First-principles data

Crystal	Space group	System	Theory	Calculated minimum direct band gap [eV]
ordered Mg₀.₅Cd₀.₅S	R-3m	+1.5% biaxial strain in the (0001) plane, other dimensions held	TASK	2.983
Ga₂AlSbAs₂	Cm	+2% biaxial strain in the (001) plane, other dimensions held	HSE06@PBE	0.997
CaFCl	P4/nmm	-	PBE	5.673
Cs₂Pb₂Cl₅Br	Cmmm	-	r2SCAN	2.346